First-principles data

DFT (LDA) predicts that ZrGeSSe3 [P1] (remark: doubtful: it includes the strain energy of another functional's geometry) has an energy of mixing from Zr2SSe3 and Ge2SSe3 in the P-1 structure of 60.55 meV/atom.